DFT results

According to rev-vdW-DF2, CH$_{2}$NC* dissociation into CH$_{2}$* and CN* on the Co/Si-terminated CoSi(100) surface has a breaking N-C bond distance at the TS of 2.04 angstrom, a magnitude of the imaginary frequency at the transition state in the rigid-slab approximation of 491 cm⁻¹, a net Bader charge of the adsorbate at the transition state of -1.09 e and an E$_{ZPE}$(TS) − E$_{ZPE}$(IS) of -0.11 eV.

At the rev-vdW-DF2 level, CH$_{2}$NC_ad → CH$_{2}$_ad + CN_ad on NiSi(010) (Ni/Si-term., b < a < c) shows a breaking N-C bond distance at the TS of 2.37 angstrom, a magnitude of the imaginary frequency at the transition state in the rigid-slab approximation of 195 cm⁻¹, a net Bader charge of the adsorbate at the transition state of -2.12 e and an E$_{ZPE}$(TS) − E$_{ZPE}$(IS) of -0.12 eV.

According to rev-vdW-DF2, CH$_{3}$CH(CH$_{3}$)NCHCNCH(CH$_{3}$)CH$_{3}$* → CH$_{3}$CH(CH$_{3}$)NCHC* + CH$_{3}$CH(CH$_{3}$)N* on Si-terminated CoSi$_{2}$(111) has a breaking N-C bond distance at the TS of 2.16 angstrom, a magnitude of the imaginary frequency at the transition state in the rigid-slab approximation of 262 cm⁻¹, a net Bader charge of the adsorbate at the transition state of -2.11 e and an E$_{ZPE}$(TS) − E$_{ZPE}$(IS) of -0.08 eV.

According to rev-vdW-DF2, the reaction CH3N(C)CH2CN(CH)CH3* → CH3N(C)CH2CNCH3* + CH* on Ni(111) has a breaking N-C bond distance at the TS of 1.85 angstrom, a magnitude of the imaginary frequency at the transition state in the rigid-slab approximation of 403 cm⁻¹, a net Bader charge of the adsorbate at the transition state of -0.84 e and an E$_{ZPE}$(TS) − E$_{ZPE}$(IS) of -0.05 eV.

According to rev-vdW-DF2, the elementary step CH$_{3}$NC(CH$_{3}$)(O)O* + * → CH$_{3}$C(O)O* + CH$_{3}$N* on Cu(111) has a breaking N-C bond distance at the TS of 1.97 angstrom, a magnitude of the imaginary frequency at the transition state in the rigid-slab approximation of 395 cm⁻¹, a net Bader charge of the adsorbate at the transition state of -1.35 e and an E$_{ZPE}$(TS) − E$_{ZPE}$(IS) of -0.05 eV.

At the rev-vdW-DF2 level, the reaction CH3NC(CH3)(O)NCH3* → CH3NC(CH3)O* + CH3N* on Ir(111) shows a breaking N-C bond distance at the TS of 1.95 angstrom, a magnitude of the imaginary frequency at the transition state in the rigid-slab approximation of 363 cm⁻¹, a net Bader charge of the adsorbate at the transition state of -0.65 e and an E$_{ZPE}$(TS) − E$_{ZPE}$(IS) of -0.05 eV.

According to rev-vdW-DF2, the reaction CH3N(C)CCHN(CH2)CH2* → CH2N(CH2)CHC* + CH3NC* on Ni-terminated δ-Ni2Si(100) (axes b < a < c) has a breaking N-C bond distance at the TS of 2.17 angstrom, a magnitude of the imaginary frequency at the transition state in the rigid-slab approximation of 267 cm⁻¹, a net Bader charge of the adsorbate at the transition state of -0.81 e and an E$_{ZPE}$(TS) − E$_{ZPE}$(IS) of -0.08 eV.